Calculated properties

a-InGaZnO4 model prepared by cooling at 3 K/ps, O atom (bonded to 2 In and 1 Zn; 2.37 Å from the defect) at an O vacancy holding one H (charge +1; as H on metal; the missing O was bonded to 2 In, 1 Ga and 1 Zn; nearest metals Ga at 1.6 Å, Zn at 2.0 Å, In at 2.2 Å, In at 2.6 Å and Zn at 3.3 Å) / r2SCAN (remark: such values missed their lab check; a learned potential made the glass) / quadrupole coupling C_Q of ¹⁷O 6.44 MHz / field-gradient asymmetry η 0.46